Simulation summary

r2SCAN+D3(BJ) predicts that trigonal Ta2SSe3 (P3m1) (remark: doubtful) has an electronic density of states near the Fermi level (within about 0.4 eV) of 0.613 states/eV per atom.